Li2NbBiO6 (R-3), (11-20) surface, 10.5 Å film; PBE; ionization potential: 7.1 eV
(001) GaAlS3 surface (C2/m, #12), 20.6 Å film; HSE06@PBE; ionization potential: 7.2 eV
(100) θ-Al2O3 surface (C2/m, #12), 5.7 Å film; HSE06@PBE; ionization potential: 8.3 eV
In3P2As (I-4m2), (100) surface, 8.4 Å film; PBEsol; ionization potential: 5.1 eV
(11-20) MgZnO2 surface (R-3m, #166), 4.5 Å film; PBE; ionization potential: 4.3 eV
InGa4Sb5 (R3m), (11-20) surface, 8.8 Å film; RPBE; ionization potential: 4.3 eV
SnP (I4mm), (100) surface, 7.6 Å film; RPBE; ionization potential: 4.5 eV
Sn3TeSe5, sheet; PBEsol (remark: doubtful); ionization potential: 5.8 eV